Calculated properties

r2SCAN+rVV10//rev-vdW-DF2 predicts that the reaction Ta(HI)NI2* → TaNI2* + HI* on N-terminated ε-TaN(10-11) (remark: this method puts whole depositions too far uphill) has a reaction energy at infinite separation of the adsorbed species of -0.69 eV.
rev-vdW-DF2 gives interstitial nitrogen just below the silicon-terminated (011) surface of IrSi (axes b < a < c, 1.3 N atoms/nm², most stable site 2.15 to 4.3 Å deep) (remark: a whole plane shifted sideways, so it may depend on the slab's size) a largest host-lattice atomic displacement u_max of 0.71 angstrom and an elastic energy of the host crystal of 1.35 eV.
optB88-vdW//rev-vdW-DF2 gives HCHO* → HCO* + H* on Mo(110) (remark: the same calculation in rev-vdW-DF2 missed its lab check) an activation energy from the adsorbed reactant of 0.43 eV and an apparent activation energy relative to the gas-phase reactant of -1.90 eV.
r2SCAN+rVV10 gives an m-Hf0.5Zr0.5O2 (010) slab in vacuum (P21/c, 6 cation layers) (cations ordered in alternating Hf and Zr planes, 1 NH3 per surface, in-plane cell area 27 Å²) (remark: the same calculation in HSE06 missed its lab check; sensitive to the arrangement of H; the k-mesh can miss a band edge) an IP (bulk VBM, higher-vacuum-level side) of 6.67 eV and a bulk-based ionization potential (IP) of the surface with lower E_vac of 6.63 eV.
DLPNO-CCSD(T)/CBS//B3LYP-D4 plus ωB97M-V/SMD solvation gives Al-O bond scission in Al(OH)2(H2O)-OSi(OH)3 (Al silicate cluster model) by H2O2 in water without O-O bond cleavage (3 additional explicit waters, etchant concentration 1 mol/L, via initial coordination of the entering group to the metal) (remark: this method missed its lab check; includes the metal's uptake of water; the metal may hold too few waters; forms with a further bridge, which can be much lower, were left out) a free-energy change from the separated reactants to the third intermediate at 25 °C (scissile bond intact, incoming non-water group coordinated to the metal) of 39.7 kJ/mol, a relative Gibbs energy of TS4 (Al-O bond breaking, 25 °C, separated reactants set to zero) of 60.6 kJ/mol and a free energy of the product complex with respect to the isolated reactants at 25 °C of 29.3 kJ/mol.
transition-state theory on rev-vdW-DF2//r2SCAN+rVV10 predicts that the reaction O-H* + Ru(EtCp)2 → O-Ru(EtCp)* + EtCpH (Ru(EtCp)2 = bis(ethylcyclopentadienyl)ruthenium) at a full inhibitor layer of CF3COOH (bound by CF3COOH + OH* → C2O2F3* + H2O; 3.4 per nm²) on OH-terminated amorphous SiO2 (4.1 OH nm⁻²) (A = 1.45 nm², P = 10 Pa) (remark: not checked against measurements; a higher saddle may lie on the way; crowded by its periodic images; from a constrained structure, not a true saddle; one patch of a glass that a learned potential made; the separated products may be too high; the slab has a lower form; with estimated vibrations) has a log10 of net reaction events per site per second at 150 °C, disregarding competing reactions of -39.1, a log10 of net reaction events per site per second at 250 °C, disregarding competing reactions of -32.3 and a log10 of net reaction events per site per second at 350 °C, disregarding competing reactions of -27.6.
DD-PBE0 on HSE06 geometries gives Cu on Ge's site in rutile GeO2 [P42/mnm] (charge -1, spin 1, about D2h symmetry, nucleus: Cu with 6 O at 1.94 to 1.96 Å, part of the defect and with the most spin) a N↑ − N↓ in the atom's Voronoi cell of 1.145 electrons.
ωB97X-D3(BJ) predicts that the exchange reaction TaI5(g) + SiH2Cl2(g) → TaHI4(g) + SiHCl2I(g) has a r_Ta–H (new bond in product 1) of 1.72 angstrom, a Mayer bond order of the new Ta-H bond in the first product of 0.93, a Ta Hirshfeld charge (first product) of 0.34 e, a Si-I distance (new bond, second product) of 2.40 angstrom, a MBO(Si–I) for the new bond in the second product of 1.21 and a Hirshfeld charge at the Si center of the second product of 0.30 e.